Simulation summary

| Formula | Symmetry | Method | Remark | Highest zone-center phonon frequency [cm-1] |
|---|---|---|---|---|
| PbHg2ZnTe4 | R3m | PET-MAD-S 1.6 (machine-learned potential) | without LO-TO splitting | 121 |
| KLaI4 | P4/mmm | LDA+SOC | without LO-TO splitting | 131 |
| AgZn2AlSe4 | No. 6 | PET-OMat-S (machine-learned potential) | without LO-TO splitting | 377 |
| WRu2Al6 | No. 69 | PET-OMat-S (machine-learned potential) | without LO-TO splitting | 392 |
| Gd3Co2Zn | No. 123 | r2SCAN | without LO-TO splitting | 155 |
| BeSiAs2 | No. 38 | PET-OMat-S (machine-learned potential) | without LO-TO splitting | 579 |
| Ti3CrN2 | Imma | SevenNet-l3i5 (machine-learned potential) | without LO-TO splitting | 608 |
| Ru3Ge | P63/mmc | PET-OMat-S (machine-learned potential) | without LO-TO splitting | 238 |
| Mn2NiPd | P4/nmm | PET-OMat-S (machine-learned potential) | not the ground state; without LO-TO splitting | 301 |
| HfSnS3Se | No. 6 | SevenNet-0+D3(BJ) (machine-learned potential) | without LO-TO splitting | 304 |
| Ag2PdF3Br | No. 38 | SevenNet-l3i5 (machine-learned potential) | without LO-TO splitting | 450 |
| Ca3Mo2O7 | I4/mmm | CHGNet 0.3.0 (machine-learned potential) | without LO-TO splitting | 615 |